Calculations on Ta_3 on clean Si(100)-p(2×2) with buckled dimers (best structure from the search, no reaction with the substrate) with rev-vdW-DF2 (remark: the same calculation in r2SCAN+rVV10 missed its lab check; an atom lies within the surface; rests on an intact structure that is metastable against reacting with the surface; the flat form isn't level) yield an E_f/atom, referenced to the bulk metal of 1.41 eV and a cluster binding energy per atom with respect to atoms in vacuum (> 0 if bound) of 6.85 eV.